DFT results

formula  system  functional  remark  result
the reaction HCOOH* → HCOO* + H* on Mo(110) precovered with 10.7 F per nm²  1.12 nm² cell  harmonic transition-state theory on r2SCAN+rVV10//rev-vdW-DF2  the same calculation in rev-vdW-DF2 missed its lab check on clean surfaces' barriers; the layer rearranges into a higher form than its reference, and a lower one may exist; the layer has a lower arrangement that the search missed; the barrier may be too high, as the path starts above the reactants' lowest state  log10 of the forward rate constant in s⁻¹ (200 °C) 5.0; log10 of the forward rate constant in s⁻¹ (300 °C) 6.6; log10 of the forward rate constant in s⁻¹ (400 °C) 7.7; log10 of the backward rate constant in s⁻¹ (300 °C, per site at unit coverages) -3.5
the reaction CH2CHCHO* + O* → CH2CHCO* + OH* on Ru(0001)  -  harmonic transition-state theory on rev-vdW-DF2  this method missed its lab check on barriers  log10 of the forward rate constant in s⁻¹ (200 °C, per site at unit coverages) -1.1; log10 of the forward rate constant in s⁻¹ (300 °C, per site at unit coverages) 1.4; log10 of the forward rate constant in s⁻¹ (400 °C, per site at unit coverages) 3.1; log10 of the backward rate constant in s⁻¹ (300 °C, per site at unit coverages) 4.4